DFT results

With r2SCAN, we obtain for K<sub>2</sub>AlGaSe<sub>4</sub> [#82] a volume per atom of 28.8 A^3/atom.
Calculations on Tl<sub>3</sub>SO<sub>4</sub>F [#215] with SevenNet-l3i5 (machine-learned potential) (remark: without LO-TO splitting) yield a highest-frequency Γ mode without LO–TO splitting of 946 cm-1.
Calculations on MoCu<sub>3</sub> [#221] with PBEsol (remark: not the ground state) yield a magnetic moment of 0.35 Bohr magnetons per atom.
With PBEsol, we obtain for RbY<sub>2</sub>InS<sub>4</sub> [#187] a m<sub>h</sub>* (harmonic average over directions) of 0.841 m_e, a polycrystalline shear modulus in the Voigt-Reuss-Hill approximation of 27.06 GPa, an E<sub>VRH</sub> of 68.21 GPa, an elastic modulus C<sub>11</sub> of 83.54 GPa and an elastic modulus C<sub>12</sub> of 28.95 GPa.
With PBEsol, we obtain for SrMgZnAl<sub>2</sub> [#119] a DOS near E<sub>F</sub> (about ±0.2 eV) of 0.455 states/eV per atom, a polycrystalline shear modulus in the Voigt-Reuss-Hill approximation of 27.62 GPa, an E<sub>VRH</sub> of 69.51 GPa, an elastic modulus C<sub>11</sub> of 75.31 GPa, an elastic modulus C<sub>12</sub> of 27.41 GPa and an elastic modulus C<sub>13</sub> of 37.24 GPa.
Calculations on PtPdCuSn [#119] with HSE06 yield an E<sub>form</sub> of -0.55 eV atom⁻¹.
Calculations on MgCd<sub>2</sub>ZnSe<sub>4</sub> [#6] (at 1 GPa) with PBEsol yield a volume per atom of 25.7 A^3/atom.
With LC-ωPBE, we obtain for SnGe<sub>3</sub>Se<sub>3</sub>Te [#6] (-2.4% biaxial strain in the (001) plane, other dimensions held) a calculated minimum direct band gap of 4.346 eV.
With mBEEF, we obtain for Ca<sub>3</sub>Fe<sub>2</sub>PbO<sub>9</sub> [#164] a DOS near E<sub>F</sub> (about ±0.4 eV) of 0.127 states/eV per atom, a spin polarization P close to the Fermi level of -14.65 % and a largest atomic spin magnetic moment of 2.525 μ_B.
With r2SCAN, we obtain for Ba<sub>3</sub>Sc<sub>2</sub>ZrO<sub>9</sub> [#164] (+4.5% biaxial strain in the (11-20) plane, other dimensions held) (remark: doubtful: two programs disagree under PBEsol) a strain energy E<sub>s</sub> of 52.72 meV/atom.
Calculations on Al<sub>2</sub>In<sub>2</sub>PAs<sub>3</sub> [#12] (+3.6% biaxial strain in the (001) plane) with SOGGA yield a calculated band gap of 0.00 eV.
Calculations on Ti<sub>2</sub>MoC<sub>2</sub>Si [#186] with WC yield a DOS near E<sub>F</sub> (about ±0.4 eV) of 0.381 states/eV per atom.